[DFT (PBEsol)] Na2LiBi3ZrS8 (C2/m) (remark: doubtful): direction-averaged hole mass mh (harmonic mean) = 0.466 m_0
[SevenNet-l3i5 (machine-learned potential)] Ag4IrNiAl6 (P4mm): K0 = 109 GPa
[HSE06 hybrid DFT] Pd₉Ni₂S (P4/mmm, tetragonal): maximum site-projected spin moment = 1.434 μB
[r2SCAN meta-GGA] chalcopyrite AgInTe₂, +1% biaxial strain in the (100) plane: energy relative to the unstrained structure = 0.841 meV/atom, half-trace of the in-plane stress tensor (compression negative) = 0.400 GPa